DFT results

SrPdMnGe2 in I-4m2, tetragonal, (1 0 0) surface plane, 6.4 Å film by PBEsol → mean density of states in a window of roughly ±0.2 eV centred on E_F 0.559 states/eV per atom, DOS spin polarization near E_F -14.43 %, largest local spin magnetic moment μ_spin 3.374 μ_B
Pt2NiAl4 in R-3m, rhombohedral, (10-10) surface plane, 3.6 Å film by vdW-DF3-opt2 → mean density of states in a window of roughly ±0.2 eV centred on E_F 0.606 states/eV per atom
YFe2GeP in I4mm by HSE06 → mean density of states in a window of roughly ±0.2 eV centred on E_F 0.351 states/eV per atom
V3Si2 in P4/mbm, tetragonal, (1 0 0) surface plane, 12.6 Å film by PBEsol → mean density of states in a window of roughly ±0.2 eV centred on E_F 0.849 states/eV per atom
Ni2CuAl in I-4m2, tetragonal, (1 0 0) surface plane, 5.3 Å film by MGGAC → mean density of states in a window of roughly ±0.2 eV centred on E_F 0.716 states/eV per atom
Fe2Co2Ge in R-3m, (0001) surface, 8.2 Å film by HSE06 → mean density of states in a window of roughly ±0.2 eV centred on E_F 0.365 states/eV per atom, DOS spin polarization near E_F -44.14 %, largest local spin magnetic moment μ_spin 3.321 μ_B
rocksalt YSb by PBEsol → mean density of states in a window of roughly ±0.2 eV centred on E_F 0.150 states/eV per atom
EuGa4 in I4/mmm, tetragonal, (1 0 0) surface plane, 8.6 Å film by HSE06 → mean density of states in a window of roughly ±0.2 eV centred on E_F 0.334 states/eV per atom, DOS spin polarization near E_F -13.62 %, largest local spin magnetic moment μ_spin 6.984 μ_B
HfMn2P2 in I4/mmm, tetragonal, (1 0 0) surface plane, 5.7 Å film by r²SCAN+rVV10 → mean density of states in a window of roughly ±0.2 eV centred on E_F 0.497 states/eV per atom, DOS spin polarization near E_F -30.95 %, largest local spin magnetic moment μ_spin 3.441 μ_B
TiTaSn in I4/mmm, tetragonal, (0 0 1) surface plane, 14.6 Å film by r2SCAN → mean density of states in a window of roughly ±0.2 eV centred on E_F 0.504 states/eV per atom
ordered ScP0.5As0.5 in P6_3/mmc, hexagonal by r2SCAN → mean density of states in a window of roughly ±0.2 eV centred on E_F 0.132 states/eV per atom
TiAgIn, film with its surfaces parallel to the (11-20) planes, about 9 Å thick, with Mg for the outermost Ag by HSE06 → mean density of states in a window of roughly ±0.2 eV centred on E_F 0.300 states/eV per atom, DOS spin polarization near E_F -1.82 %, largest local spin magnetic moment μ_spin 1.498 μ_B
KRh2As2 in I4/mmm, tetragonal, (1 0 0) surface plane, 7.9 Å film by r²SCAN+SOC → mean density of states in a window of roughly ±0.2 eV centred on E_F 0.665 states/eV per atom
TaPd in P4/mmm, tetragonal by PBEsol → mean density of states in a window of roughly ±0.2 eV centred on E_F 0.745 states/eV per atom, Fermi-surface average of v_F 5.417 10⁵ m/s
Zr2NbPd in P4/mmm by r²SCAN+SOC → mean density of states in a window of roughly ±0.2 eV centred on E_F 0.775 states/eV per atom, Fermi-surface average of v_F 3.882 10⁵ m/s
ZrRh5Al4, film with its surfaces parallel to the (101) planes, about 9 Å thick (on the ordered crystal's own axes), with In for the outermost Al by HSE06 → mean density of states in a window of roughly ±0.2 eV centred on E_F 0.342 states/eV per atom
Ti3Ni3Ge2Si in P-62m, hexagonal, (10-10) surface plane, 16.0 Å film by BEEF-vdW → mean density of states in a window of roughly ±0.2 eV centred on E_F 0.822 states/eV per atom
ZrTiZnGa in I-4m2, tetragonal by LDA → mean density of states in a window of roughly ±0.2 eV centred on E_F 0.813 states/eV per atom, Fermi-surface average of v_F 3.132 10⁵ m/s
ZrRuIn, film with its surfaces parallel to the (010) planes, about 12 Å thick ({001} on the underlying tetragonal axes), with Cd for the outermost In by PBEsol → mean density of states in a window of roughly ±0.2 eV centred on E_F 0.757 states/eV per atom
Ru2AlP in Cmcm, orthorhombic, (1 0 0) surface plane, 6.1 Å film by PBEsol (remark: doubtful) → mean density of states in a window of roughly ±0.2 eV centred on E_F 0.665 states/eV per atom
CoAg2Cu3 in P-3m1, trigonal, (10-10) surface plane, 9.2 Å film by r2SCAN → mean density of states in a window of roughly ±0.2 eV centred on E_F 0.409 states/eV per atom, DOS spin polarization near E_F -29.19 %, largest local spin magnetic moment μ_spin 2.011 μ_B
Fe2Pt3 in Fdd2, orthorhombic, (0 1 0) surface plane, 9.7 Å film by BLYP (remark: doubtful: the cells may differ in a second way, such as a distortion that only some of them made, so their differences needn't come from the stated change) → mean density of states in a window of roughly ±0.2 eV centred on E_F 0.938 states/eV per atom, DOS spin polarization near E_F -48.99 %, largest local spin magnetic moment μ_spin 3.209 μ_B
Pt3Al2 in P63/mmc, (0001) surface, 19.4 Å film by r²SCAN+SOC → mean density of states in a window of roughly ±0.2 eV centred on E_F 0.281 states/eV per atom
PtAu2 in P-3m1, trigonal, (0001) surface plane, 14.1 Å film by r2SCAN → mean density of states in a window of roughly ±0.2 eV centred on E_F 0.415 states/eV per atom